product complex (PC) for the ligand exchange IrH3F3(g) + AlH3(g) → IrH4F2(g) + AlH2F(g), spin multiplicity 4 by ωB97X-D3(BJ) → F–Al bond length for the shorter additional bond between the two reactants 1.79 angstrom, Mayer BO (F-Al, shorter additional reactant–reactant bond) 0.69, d(F–Al) of the longer extra bond linking the two reactants 1.80 angstrom, F-Al Mayer bond index for the longer of the additional bonds between the reactant fragments 0.68, sum of Hirshfeld atomic charges Σq over the fragment from reactant 1 -0.37 e, spin density summed over the first reactant's atoms 1.83